Computed values

At the r2SCAN+rVV10 with the gap of HSE06, with independent particles level, Bi2MgSnO6 (R3) shows an optical constant k of the film at 365 nm of 0.00 and a film refractive index at 365 nm of 2.51.